Simulation summary

We ran PBEsol (partly with r²SCAN force constants) + T-matrix on an Ag-for-Ga substitution (AgGa) in zinc blende GaAs (net charge -2 e) (remark: not checked against measurements; the defect's scattering is probably a little low; a charged defect's resonance can depend on the cell's size) and found that its lowest resonant phonon-scattering frequency, sharp or broad, from the scattering phase shifts is 1.5 THz. We ran DFT-PBEsol on the band of the C-C stretch of CH3 bonded to C (mixed with the rock of CH3 bonded to C; one mode per cell) at the reacting site before the step O-Ru(EtCp)* + N2H4 → O-Ru(NHNH2)* + EtCpH (earlier: Ru(EtCp)(dmpd) binds at O-H and loses dmpd as Hdmpd; dmpd = 2,4-dimethylpentadienyl) on α-cristobalite SiO2(101) with 4.9 single silanols per nm² (1.6 nm² cell) (remark: another conformer than in r2SCAN+rVV10) and found that its ⟨d⟩ of the stretching bonds is 1.521 Å. When a S-for-O substitution (SO) in β-Ga₂O₃ [C2/m] (charge +3, spin 1/2, on the O site with 3 Ga at a mean 1.91 Å, about C1 symmetry, nucleus: O with 3 Ga at 1.85 to 1.97 Å, 2.82 Å from the atom with the most spin) is calculated with PBEsol on HSE06 geometries (remark: this charge is never the stable one), the isotropic hyperfine interaction with the oxygen-17 nucleus is -9.29 MHz, the ¹⁷O anisotropic hfi parameter (A∥ − a)/2 is -9.85 MHz, the e²qQ/h for ¹⁷O is 5.78 MHz and the net spin within the atom's Voronoi cell is 0.062 electrons. When an extra Ni atom in amorphous SiOₓ with x = 1.5 (charge state q = +2, lowest-energy site per supercell, averaged over supercells) is calculated with DFT-r2SCAN (remark: the glass is a bond-switching model), the total magnetic moment is 1 Bohr magnetons. We ran PBEsol on HSE06 geometries on a Bi-for-Si substitution (BiSi) in sinoite (Si₂N₂O) (charge 0, spin 1/2, about C1 symmetry, nucleus: Si with 1 O at 1.63 Å and 3 N at 1.68 to 1.72 Å, 4.67 Å from the atom with the most spin) (remark: the isotropic part lacks core polarization) and found that its ²⁹Si isotropic hyperfine coupling constant is 6.74 MHz and its A_dip(²⁹Si) (A∥ = A_iso + 2A_dip) is -0.65 MHz. We ran rev-vdW-DF2 on an atom of hydrogen bound to the aluminum-terminated (110) face of Al₃Ti already covered with 15.0 fluorine atoms per square nanometer (periodic surface cell of 1.4 square nanometres) (remark: this method missed its lab check on clean surfaces; the surface itself rearranges; the layer has a lower arrangement that the search missed; may include a further rebuilding of the surface) and found that its formation energy E_f with respect to gaseous H₂ is -0.47 eV and its ΔΔE_ads vs. clean surface (positive = weaker binding) is -0.32 eV. When a pair made of Bi on a lattice site and B on a lattice site (BiGe–BGe) in diamond-cubic Ge (ground-state structure at each charge state q) is calculated with DFT-HSE06, the change in defect formation energy at -1.5% volumetric strain under hydrostatic deformation, charge state 0 is -46 meV, the change in defect formation energy at +1.5% volumetric strain under hydrostatic deformation, charge state 0 is 43 meV, the formation energy relative to the unstrained crystal at -2% biaxial strain in the (001) plane, most stable orientation, defect charge 0 is -82 meV, the formation energy relative to the unstrained crystal at +2% biaxial strain in the (001) plane, most stable orientation, defect charge 0 is 72 meV, the change in defect formation energy at -1% strain under uniaxial stress along [110] for charge state 0, most favorable orientation is -26 meV and the change in defect formation energy at +1% strain under uniaxial stress along [110] for charge state 0, most favorable orientation is 12 meV. When Hf on Al's site next to Mg on Al's site in theta-Al2O3 [C2/m] (charge +1, spin 1/2, on the Al site with 6 O at a mean 1.93 Å and the Al site with 6 O at a mean 1.93 Å, about C1 symmetry, nucleus: Al with 4 O at 1.73 to 1.83 Å, 1.83 Å from the atom with the most spin) is calculated with DFT-HSE06 (remark: HSE06, which gave the structure, may spread the hole too far), the ²⁷Al CQ is 10.2 MHz, the EFG asymmetry parameter η is 0.38, the net spin within the atom's Voronoi cell is -0.004 electrons, the s-orbital spin population in the atom's PAW sphere is -0.003 electrons, the p contribution to the site's PAW-sphere spin magnetisation is -0.005 electrons and the atomic d spin population ρd (PAW sphere) is 0.001 electrons.